Simulation summary

Calculations on hexagonal CdO (P6₃/mmc) with PBEsol yield a polycrystalline shear modulus in the Voigt-Reuss-Hill approximation of 30.21 GPa, a VRH Young's modulus of 84.51 GPa, an elastic stiffness constant C11 of 190.4 GPa, an elastic stiffness constant C12 of 106.1 GPa, an elastic stiffness constant C13 of 96.82 GPa and an elastic stiffness constant C33 of 288.5 GPa.